DFT results

1. HfNbS4 (P-3m1, No. 164), antimony atom occupying a niobium lattice site (Sb(Nb)), 1 out of 4: DFT-PBE (remark: doubtful: it includes the strain energy of another functional's geometry) substitution energy 2.80 eV